r2SCAN gives Ti$_{10}$C$_{9}$Sb$_{2}$ in P$\bar{3}$m1 a ρ of 5.37 g/cm³, an energy above the convex hull of competing phases of 2 meV per atom, a cohesive energy of 6.63 eV atom⁻¹ and a DOS at E$_{F}$ of 0.22 per eV per atom.
r²SCAN+rVV10 predicts that Rh$_{6}$Pt$_{3}$Se$_{16}$ in P$\bar{1}$ has a shear modulus of 36 GPa and an E-modulus of 92 GPa.
r2SCAN predicts that Al$_{2}$CuLi$_{3}$O$_{4}$F$_{2}$ in P$\bar{3}$m1 (remark: no self-trapped carrier was found) has a self-trapping energy for holes of 0.00 eV.
derived from HSE06, and from the study of doping limits (r²SCAN, against HSE06's band edges) predicts that Si$_{16}$BC$_{14}$N in I$\bar{4}$2m has a separation of the n-type and p-type Fermi-level pinning energies of -0.64 eV.
r²SCAN+rVV10 gives tin(IV) iodate in P$\bar{1}$ a ρ of 5.21 g/cm³, an energy above the convex hull of competing phases of 4 meV per atom and a cohesive energy of 3.14 eV atom⁻¹.
r²SCAN+rVV10 predicts that AgCuPt$_{2}$Sr$_{5}$Sb$_{4}$Cl$_{2}$ in P2/m has a ρ of 6.36 g/cm³, an energy above the convex hull of competing phases of 36 meV per atom, a cohesive energy of 4.19 eV atom⁻¹ and a DOS at E$_{F}$ of 0.15 per eV per atom.
r2SCAN predicts that Be$_{2}$Zr in I4$_{1}$/amd has a bulk elastic modulus of 122 GPa.
r²SCAN+rVV10 predicts that the Y$_{5}$Ge$_{4}$Se$_{14}$(001) surface in P1 has a specific surface energy of 0.57 J m⁻².
r2SCAN predicts that Zr$_{2}$In$_{2}$CdS$_{8}$ in Imm2 has a ρ of 4.17 g/cm³, an energy above the convex hull of competing phases of 51 meV per atom and a cohesive energy of 4.36 eV atom⁻¹.
r²SCAN+rVV10 predicts that CaF2 in Pnma has a shear modulus of 39 GPa and an E-modulus of 103 GPa. When CaF2 (Fm-3m) is measured, the Young's modulus is 98.6 GPa. When CaF2 (fluorite, Fm-3m) is measured, the shear modulus is 42.5 GPa.
r2SCAN predicts that sodium orthovanadate in Pnma has an atomic volume of 14.3 Å3/atom.
r2SCAN predicts that CoFeWTaGeSi in P1 has a formation energy of -0.28 eV atom⁻¹.
HSE06 gives In$_{2}$Sr$_{3}$Ba$_{6}$As$_{6}$Te$_{3}$ in Aem2 a calculated minimum direct band gap of 1.36 eV and a calculated band gap with SOC of 1.27 eV.
r²SCAN+rVV10 gives Ge$_{4}$V$_{4}$Re$_{2}$O$_{25}$ in P$\bar{1}$ a ρ of 3.95 g/cm³, an energy above the convex hull of competing phases of 87 meV per atom and a cohesive energy of 5.51 eV atom⁻¹.
a learned potential, on a structure that the potential relaxed and DFT didn't predicts that TaZr$_{3}$Hf$_{4}$N$_{8}$ in R$\bar{3}$m has a V$_{MLIP}$ (MLIP-relaxed geometry, not DFT-relaxed) of 11.51 Å3/atom, an energy of formation ΔE$_{f}$ from a machine-learned interatomic potential at the geometry optimized with that potential rather than DFT of -1.788 eV atom⁻¹ and an energy relative to competing phases from a machine-learning potential, on a geometry optimized with the potential but not with DFT of 62 meV per atom.
r2SCAN predicts that Ta$_{2}$ZrC$_{3}$ in C2/c has a formation energy of -0.83 eV atom⁻¹.
r²SCAN+rVV10 gives the Th$_{5}$Mn$_{2}$Ni$_{2}$N$_{9}$(001) surface in Immm a specific surface energy of 1.62 J m⁻².
r2SCAN predicts that a neutral nitrogen vacancy defect (Vac$_\text{N}$) in MoMnCoN$_{3}$ in Cm has a net magnetic moment of the vacancy supercell relative to the pristine supercell of 0.42 μ_B.
the study of doping limits (r²SCAN, against HSE06's band edges) gives ZnBeSe2 in Pmn21 a p-type pinning level E$_{pin}$ − E$_{VBM}$ of -0.77 eV and an n-type pinning energy below the CBM of 0.93 eV.
r²SCAN+U gives Mo$_{12}$Mg$_{11}$O$_{48}$ in C2/m a ρ of 3.81 g/cm³.
r2SCAN predicts that the ordered Mg$_{0.5}$Cd$_{0.5}$As$_{2}$(101) surface in P222$_{1}$ has a specific surface energy of 0.58 J m⁻².
r²SCAN+rVV10 predicts that La4As3H3 in I-43d has a ρ of 6.51 g/cm³ and a cohesive energy of 4.54 eV atom⁻¹.
G0W0 with spin-orbit coupling gives Ga$_{2}$KAsS$_{2}$ in P$\bar{4}$m2 a calculated bandgap energy of 2.33 eV.
r2SCAN gives AlMo$_{2}$W in Fm$\bar{3}$m a ρ of 10.86 g/cm³, a cohesive energy of 5.71 eV atom⁻¹ and a DOS at E$_{F}$ of 0.80 per eV per atom.
r2SCAN predicts that HgBi$_{2}$O$_{2}$SeS in Pmm2 has a formation energy of -0.80 eV atom⁻¹.
HSE06 predicts that PdMgLa$_{2}$O$_{6}$ in P2$_{1}$/c has a calculated bandgap energy of 3.42 eV.
r2SCAN predicts that SnP$_{2}$O$_{6}$F$_{2}$ in P$\bar{3}$ has a bulk elastic modulus of 18 GPa.
r2SCAN gives ordered CoRuGa$_{0.5}$Al$_{1.5}$ in P4/nmm a calculated bandgap energy of 0.00 eV.
HSE06 predicts that TcLa$_{15}$O$_{16}$Se$_{4}$S$_{8}$ in Pm has a calculated bandgap energy of 2.45 eV.
r2SCAN predicts that ZrTh$_{6}$CeO$_{16}$ in R$\bar{3}$m has a formation energy of -4.04 eV atom⁻¹.
r2SCAN gives SrYPd2 in Pmmn a surface energy for the energetically favored orientation and termination of 0.37 J m⁻² and a work function ϕ of the energetically favoured termination of the easiest-to-form crystal face of 2.20 eV.
r2SCAN predicts that CsCl-type ruthenium monosilicide in Pm$\bar{3}$m has a shear modulus of 119 GPa and an E-modulus of 313 GPa.